Computed values

With HSE, we obtain for S_N in SrS2C2N2 (space group C2/c, #15) a trap level Et − Ev (3-/2-) of 4.97 eV and a trap depth Ec − Et (3-/2-) of 0.04 eV.

Calculations on a (110) slab of SnCaO3 (space group Imma, #74) (half a plane of CaO termination above O) with r²SCAN yield an energy of filled surface states above the top of the valence band of 0.65 eV, an empty surface state depth below EC of 0.19 eV and a mean tensile surface stress (τ11 + τ22)/2 of 1.1 N/m.